DFT results

tin substituting for gallium together with added hydrogen near the amorphous Al2O3/amorphous InGa3Zn2O8 interface, 2.2 Å deep in a-InGa3Zn2O8, measured from interface 1 by r²SCAN (remark: one site in one model; shallow levels aren't counted) -> charge state stable throughout the band gap of amorphous InGa3Zn2O8 2 e
an O vacancy near the interface of amorphous HfO2 on amorphous InGa3Zn2O8, 0.1 Å into the amorphous HfO2 from interface 2, at a site bonded to 2 Hf + 1 In + 1 Zn by r²SCAN (remark: one site in one model; shallow levels aren't counted; the defect moves or rebonds away from this site; a lower structure may be missing) -> charge state stable throughout the band gap of amorphous InGa3Zn2O8 2 e